Simulation summary

compound, space group, functional, remark, result
HfTaGe4, C2/m, hybrid DFT (HSE06), without LO-TO splitting, highest zone-center phonon frequency 199 cm-1
MgZnHg4Se4Te2, Cm, DFT (r2SCAN), -, formation energy -0.50 eV/atom
Al3N7Sc4, No. 160, HSE12s, -, calculated smallest direct gap 2.728 eV; hole mass (harmonic mean over directions) 0.456 m_e
Ge2LaMgRu2, No. 99, hybrid DFT (HSE06), -, density of states within about 0.2 eV of the Fermi level 0.293 states/eV per atom